GaRuO4 (P2/c), double counting: following, bands: pbesol, kelvin: 600 | PBEsol+DMFT at 600 K | magnetic-ion contribution to the states at the poorer edge of the DMFT gap (0 if there is no gap or a wide band sets it) 50 %
Nb3S2 (I4/mmm) | r²SCAN+rVV10 | modulus of rigidity (G) 65 GPa | modulus of elasticity 154 GPa
ScMgIn (P63/mmc) | r²SCAN | bulk modulus B_0 62 GPa
Mn2SiO4 (Pnma) | r²SCAN+U | largest local moment 4.26 μ_B | magnetic polarization J 0.00 T | FM stabilisation energy against the most favourable competing order -23 meV per magnetic atom; vs expt.: ordered moment = 4.33 μB (tephroite, single crystal, for Mn, 20 K, M2 site, antiferromagnetic component, in applied magnetic field, polarized neutron diffraction)
SrMn4O8 (C2/m) | r²SCAN | crystal density 4.05 g cm⁻³ | E_compound − E_competing phases 38 meV/atom | atomization energy per atom 5.13 eV per atom
Rb2CeO3 (Cmc2_1) | HSE | E_form -2.32 eV per atom
Gd2Ni2O5 (P4/mmm) | r²SCAN+U | bulk modulus B_0 149 GPa
MnNi6Al(100) (Fm-3m) | r²SCAN | surface energy σ 2.44 J/m²
Ta2O3(TeO3)2(11-1) (P2_1/c) | r²SCAN | surface energy σ 0.80 J/m²
Li2Te (P63/mmc) | diffusion Monte Carlo on cohesion (with LDA's fixed nodes, against r²SCAN) | DMC correction to the cohesive energy 0.11 eV per atom
Mg3MnNi2 (Fd-3m) | r²SCAN (remark: the magnetic order is undecided) | magnetic moment per atom 0.65 μB/atom
Sc3Ag4Al4(107) (Immm) | r²SCAN | vacuum work function 3.95 eV